DFT results

crystal & space group & system & functional & remark & result & experiment \\
\hline
copper aluminum oxide & R-3m & - & DFT (r2SCAN) & - & formation energy -2.02 eV per atom & - \\
Cu7In8GeS16 & I-4 & - & r²SCANh & - & calculated band gap 0.00 eV & - \\
InSbTe3 & R3m & - & hybrid DFT (HSE06) & without spin-orbit coupling & calculated band gap 0.12 eV & - \\
NbRuB & Pmma & - & DFT (r2SCAN) & - & formation energy -0.63 eV per atom & - \\
Bi4SnTe7 & P-3m1 & - & HSE06+D3 & - & formation energy -0.27 eV per atom & formation enthalpy -255.8 kJ/mol (298 K, EMF) \\
ZnAlAsS & Pmm2 & - & DFT (r2SCAN) & - & density 3.90 g/cm³; energy above competing phases 45 meV/atom; cohesive energy 3.48 eV/atom & - \\
(0001) NiGeO3 surface & R-3 & - & r²SCAN+U & - & surface energy 1.05 J/m² & - \\
Ba2YPaO6 & Fm-3m & (100) surface & DFT (r2SCAN) & - & surface energy 0.94 J/m² & - \\
AgMgGaTe3 & Cm & - & hybrid DFT (HSE06) & - & formation energy -0.59 eV per atom & - \\
(210) B2 DyAl surface & - & - & DFT (r2SCAN) & - & surface energy 1.39 J/m² & - \\
ScIrAl5 & P4/mmm & (001) surface & DFT (r2SCAN) & - & surface energy 1.46 J/m² & - \\
HgAl2Te4 & I-4 & - & r²SCAN+rVV10 & - & volume 32.3 Å³ per atom & - \\
HfAgGa2 & P4/mmm & - & DFT (r2SCAN) & - & net magnetic moment 0.00 μB per atom & - \\
Ba3W2O9 & R-3c & Cl_O & the study of a defect in HSE06 (with r²SCAN's lattice and size correction) & - & defect's donor level by HSE06, below the conduction-band bottom 1.59 eV; defect's acceptor level by HSE06, above the valence-band top 3.91 eV; defect's deepest level by HSE06, from the nearer band edge 1.59 eV & - \\
InSb3Se6 & R3m & - & HSE06+D3 & - & calculated band gap 0.36 eV & - \\
Ca2Pt7HgP3 & I-4m2 & - & DFT (r2SCAN) & - & shear modulus 47 GPa; Young's modulus 128 GPa & - \\